DFT results

According to hybrid DFT (HSE06), tetragonal FeCoIr in I4mm has a calculated band gap of 0.00 eV.